{"formula": "MoRu2Si", "sg": "P4/mmm", "case": "(110) surface, 8.1 Å film", "xc": "PBEsol", "electronic density of states near the Fermi level (within about 0.2 eV) [states/eV per atom]": 0.776}
{"formula": "TiMoC", "sg": "R3m, #160", "case": "(11-20) surface, 7.5 Å film", "xc": "PBEsol", "remark": "doubtful: the cells may differ in a second way, such as a distortion that only some of them made, so their differences needn't come from the stated change", "electronic density of states near the Fermi level (within about 0.2 eV) [states/eV per atom]": 0.854}
{"formula": "MoPt4", "sg": "I4/mmm, #139", "xc": "PBEsol", "electronic density of states near the Fermi level (within about 0.2 eV) [states/eV per atom]": 1.015}
{"formula": "HgSn3SbAs", "sg": "P21/m, #11", "case": "(001) surface, 8.9 Å film", "xc": "r²SCAN+SOC", "electronic density of states near the Fermi level (within about 0.2 eV) [states/eV per atom]": 0.485}
{"formula": "Pt4CuSn", "sg": "C2/m, #12", "xc": "PBEsol", "electronic density of states near the Fermi level (within about 0.2 eV) [states/eV per atom]": 0.535}
{"formula": "CrNi5", "sg": "P4/mmm", "xc": "r²SCAN-L", "electronic density of states near the Fermi level (within about 0.2 eV) [states/eV per atom]": 1.323, "spin polarisation near the Fermi level [%]": -45.30, "largest local magnetic moment (spin contribution) [μ_B]": 0.698}
{"formula": "HfAgZn", "sg": "P-6m2, #187", "case": "(11-20) surface, 6.8 Å film", "xc": "r²SCAN", "electronic density of states near the Fermi level (within about 0.2 eV) [states/eV per atom]": 0.905}
{"formula": "PdAgZnIn", "sg": "F-43m, #216", "xc": "HSE06", "electronic density of states near the Fermi level (within about 0.2 eV) [states/eV per atom]": 0.233, "mean carrier speed at the Fermi energy [10⁵ m/s]": 15.02}